We ran HSE06 on r2SCAN+rVV10 geometries on a 5-layer stack of WSe2 in AbA CaC BcB AbA BaB stacking (sites lettered from the bottom, anions in capitals) (remark: not checked against measurements) and found that its conduction band minimum relative to the vacuum above (at 0.53 of the way from Γ to K) is -3.571 eV, its share of the conduction band minimum on layer 1 from the bottom is 2 %, its share of the conduction band minimum on layer 2 from the bottom is 9 %, its share of the conduction band minimum on layer 3 from the bottom is 25 %, its share of the conduction band minimum on layer 4 from the bottom is 42 % and its share of the conduction band minimum on layer 5 from the bottom is 23 %.
When a van der Waals stack of 5 MoS₂ monolayers in AbA-BcB-AbA-BaB-AcA registry (sites lettered from the bottom, anions in capitals) is calculated with HSE06 on r2SCAN+rVV10 geometries (remark: not checked against measurements), the conduction band minimum relative to the vacuum above (at K) is -4.269 eV, the share of the conduction band minimum on layer 1 from the bottom is 0.00 %, the share of the conduction band minimum on layer 2 from the bottom is 0.00 %, the share of the conduction band minimum on layer 3 from the bottom is 50 %, the share of the conduction band minimum on layer 4 from the bottom is 50 % and the share of the conduction band minimum on layer 5 from the bottom is 0.00 %.
When a 5-layer stack of BN in Ab Ca Bc Ab Ba stacking (sites lettered from the bottom, anions in capitals) is calculated with rev-vdW-DF2 with spin-orbit coupling (remark: not checked against measurements), the conduction band minimum relative to the vacuum above (at M) is -2.021 eV, the share of the conduction band minimum on layer 1 from the bottom is 34 %, the share of the conduction band minimum on layer 2 from the bottom is 40 %, the share of the conduction band minimum on layer 3 from the bottom is 20 %, the share of the conduction band minimum on layer 4 from the bottom is 6 % and the share of the conduction band minimum on layer 5 from the bottom is 1 %.
When a 5-layer stack of WS2 in AbA BaB CbC BaB AbA stacking (sites lettered from the bottom, anions in capitals) is calculated with rev-vdW-DF2 with spin-orbit coupling (remark: not checked against measurements), the conduction band minimum relative to the vacuum above (at 0.53 of the way from Γ to K) is -4.413 eV, the share of the conduction band minimum on layer 1 from the bottom is 4 %, the share of the conduction band minimum on layer 2 from the bottom is 23 %, the share of the conduction band minimum on layer 3 from the bottom is 45 %, the share of the conduction band minimum on layer 4 from the bottom is 23 % and the share of the conduction band minimum on layer 5 from the bottom is 4 %.